Compound; System; Theory; B–I separation for the bond created by the reaction [Å]; Mayer bond order of the new B–I bond made by the reaction
the transition state of the gas-phase ligand exchange MoO2I2 + BCl3 → MoO2ClI + BCl2I; singlet path, step 1 of 2; ωB97X-D3(BJ); 2.50; 0.53